1. reaction between adsorbed Al(N(CH3)2)2 and adsorbed TaCl5 yielding Al(N(CH3)2)2Cl and TaCl4 adsorbates on aluminum-terminated Al3Ta(110): r2SCAN+rVV10//rev-vdW-DF2 (remark: the same calculation in rev-vdW-DF2 missed its lab check; a lower minimum lies just before the saddle) activation energy relative to the separately adsorbed reactants 0.06 eV
2. RhSi (space group Pnma): RPBE on rescaled r2SCAN geometries (remark: not checked against measurements) bulk Sharvin conductance per unit area in the [100] direction at 300 K 0.116 ×10¹⁵ S/m²
3. Lu4Ni13C4 (space group Cmmm), structure optimized with r2SCAN, axes chosen so that b > a > c: r2SCAN + SOC (ρ₀λ)_a, constant mean free path 25.1 ×10⁻¹⁶ Ω m², product of bulk resistivity and electron mean free path for current along b, with constant mean free path 24.8 ×10⁻¹⁶ Ω m², ρ₀λ product along c (constant mean free path approximation) 28.8 ×10⁻¹⁶ Ω m², ratio λ/⟨σ⟩ of mean free path to direction-averaged conductivity (constant λ) 26.1 ×10⁻¹⁶ Ω m²
4. Pt5TlAs (space group P4/mmm), r2SCAN structure: PBEsol + Boltzmann transport with a constant mean free path (remark: not checked against measurements) relative resistivity change in a transverse magnetic field (orbital effect, averaged over three axes, B times mean free path of 100 T nm) 1.5 %, relative resistivity change in a transverse magnetic field (orbital effect, averaged over three axes, B times mean free path of 1000 T nm) 45 %, relative resistivity change from orbital motion in a longitudinal magnetic field, averaged over three axes at Bℓ = 100 T nm 0.39 %, relative resistivity change from orbital motion in a longitudinal magnetic field, averaged over three axes at Bℓ = 1000 T nm 10 %
5. reaction WCp2* + O* → W(cyclo[CCHCHCHCH])(Cp)* + OH* on W(110): RPBE//rev-vdW-DF2 (remark: this method puts whole depositions too far uphill) surface reaction energy ΔE, each adsorbate in its own cell 0.45 eV
6. clean (0001) face of Al2O3 in the alpha phase, surface Al atom (bonded to 3 O and H; 0.3 Å above the adsorbate-free surface's top heavy atom) beside intact adsorbed SiHMe3, at a coverage of 0.73/nm²: HSE06 ΔSCF on r2SCAN+rVV10 geometries (remark: its lab check passed, but had no case like this; at best metastable, as a reacted form is lower) Al 2p3/2 relative binding energy (substrate line set to zero) -0.06 eV
7. amorphous multicomponent oxide with In, Ga and Zn cations in a mole ratio of 1:1:4, Ga atom (bonded to 4 O; 3.85 Å from the defect) at an O vacancy holding one H (charge -1; as H on metal; the missing O was bonded to 4 Zn; nearest metals Zn at 1.5 Å, Zn at 1.7 Å, In at 2.1 Å, Zn at 2.7 Å and Zn at 3.3 Å): r2SCAN (remark: such values missed their lab check; a learned potential made the glass; it may ionize in a larger cell; metals trap two of the electrons, and in HSE06 such forms are almost never as stable as charge +1) ⁷¹Ga C_Q -13.7 MHz, electric-field-gradient (EFG) asymmetry η 0.59
8. an isolated pair of neutral Os and Pb atoms, lowest electronic state found, head-on collision, by centre-of-mass energy: scalar-relativistic r2SCAN (remark: not checked against measurements) turning-point distance for a collision energy of 300 eV 1.042 Å, turning-point distance for a collision energy of 1000 eV 0.792 Å, turning-point distance for a collision energy of 3000 eV 0.596 Å
9. ZnInGaO4 (space group R3m), fluorine at an interstitial site (F_i): r2SCAN with HSE06 band edges + a polaron self-interaction correction (remark: a lower state may be missing; such peaks were too low in GaN) emission maximum assuming radiative electron capture by a center of charge 0 1.01 eV
10. B2 ScAl (space group Pm-3m): optB88-vdW//rev-vdW-DF2 (remark: not checked against measurements) ΔfG at T = 200 °C within the harmonic approximation -0.464 eV atom⁻¹, ΔfG at T = 300 °C within the harmonic approximation -0.460 eV atom⁻¹, ΔfG at T = 400 °C within the harmonic approximation -0.457 eV atom⁻¹
11. reaction Ni(CH2CHCH2)2(g) + H2(g) → Ni(s) + 2 CH3CHCH2(g): optB88-vdW//rev-vdW-DF2 (remark: this method missed its lab check, putting depositions too far uphill) electronic reaction energy ΔEr -1.66 eV, ΔG at 200 °C with each gas at 1 bar -1.73 eV, ΔG at 300 °C with each gas at 1 bar -1.79 eV, ΔG at 400 °C with each gas at 1 bar -1.83 eV
12. CH3C(CH2)N(ads) → CH3C(CH)N(ads) + H(ads) on NiAl(110) with mixed Al/Ni termination: harmonic transition-state theory on optB88-vdW//rev-vdW-DF2 (remark: the same calculation in rev-vdW-DF2 missed its lab check on barriers) log10(k1/s⁻¹), forward step, T = 200 °C 6.1, log10(k1/s⁻¹), forward step, T = 300 °C 7.3, log10(k1/s⁻¹), forward step, T = 400 °C 8.2, log10(k_rev/s⁻¹) at 300 °C, per site at unit coverages 8.3
13. single gas-phase pair of neutral Cs and Hf atoms, lowest-energy electronic solution found, vs. two non-interacting atoms: scalar-relativistic ωB97M-V (remark: not checked against measurements; lacks spin-orbit coupling, which matters here) E_int at R = 1.2 Å 139.5 eV, E_int at R = 1.3 Å 96.20 eV, E_int at R = 1.4 Å 66.34 eV, E_int at R = 1.5 Å 45.92 eV, E_int at R = 1.6 Å 32.09 eV, E_int at R = 1.8 Å 15.59 eV
14. amorphous In-Ga-Zn oxide (In:Ga:Zn = 1:4:1), O atom (bonded to 3 Ga; 3.21 Å from the defect) at interstitial H (charge -1; as H on metal; nearest metals Ga at 1.6 Å, Ga at 2.2 Å, Ga at 3.2 Å, Ga at 3.3 Å and In at 3.4 Å): LAK on r2SCAN geometries (remark: such values missed their lab check; a learned potential made the glass; usually not the lowest form at this charge; includes a lasting rearrangement of the glass) ¹⁷O C_Q 5.12 MHz
15. gaseous MoCl(CO)2, name: dicarbonylchloromolybdenum: binary-encounter-Bethe (BEB) theory on Hartree-Fock orbitals with an ωB97M-V threshold (remark: not checked against measurements; Hartree-Fock's electronic state may differ from DFT's; a ground state's spin is unsure) rate coefficient for ionization by electron impact (Maxwell–Boltzmann distribution, k_BT_e = 2 eV) 3.5e-16 m³/s, rate coefficient for ionization by electron impact (Maxwell–Boltzmann distribution, k_BT_e = 3 eV) 2.6e-15 m³/s, rate coefficient for ionization by electron impact (Maxwell–Boltzmann distribution, k_BT_e = 5 eV) 1.7e-14 m³/s, rate coefficient for ionization by electron impact (Maxwell–Boltzmann distribution, k_BT_e = 10 eV) 8.5e-14 m³/s
16. clean (-111) face of ZrO2 in the monoclinic phase, C atom (bonded to 3 H and C; one of 2 alike) of intact adsorbed acetylacetone (enol), at a coverage of 0.75/nm²: r2SCAN on r2SCAN+rVV10 geometries (remark: at best metastable, as a reacted form is lower) ground-state partial charge on C from Bader analysis 0.01 e, Bader charge of C with the core hole (hole charge included) -1.09 e, adsorbate's uptake of Bader electrons in response to core ionisation (overstates the charge transfer) 0.16, CLS_max − CLS_min for C 1s over like atoms (initial state) 0.11 eV